Calculated properties

When In4Ga2PNAs4 in C222 is calculated with revPBE+D3(BJ) (remark: doubtful: it includes the strain energy of another functional's geometry), the mixing energy relative to In$_2$GaPAs$_2$ and In$_2$GaNAs$_2$ in the I$\bar{4}$m2 structure is -7.504 meV per atom.